crystal & space group & method & result \\
\hline
fersmite (CaNb2O6) & - & DFT-PBEsol & shear modulus 51 GPa; Young's modulus 130 GPa \\
Cu-Zn-Ga compound Cu4Zn3Ga2 & R-3m & DFT-r2SCAN & phonon-limited resistivity at 300 K along the best direction in r2SCAN 6.53 μΩ cm \\
niobium iron germanide NbFeGe & P-62m & DFT-r2SCAN & shear modulus 86 GPa; Young's modulus 221 GPa \\
AlTi3N2 & P63/mmc & phonons alone in r²SCAN, at 300 K & mean free path of electrons at 300 K in r2SCAN 3.6 nm \\